Computed values

compound, space group, case, method, magnetization integrated within the sphere around each topmost O atom [Bohr magnetons]
IrO₆PtSr₂, "C2/m, #12", "(1 1 0) slab, outermost layer a half-occupied layer of Pt, subsurface O", r²SCAN, 0.12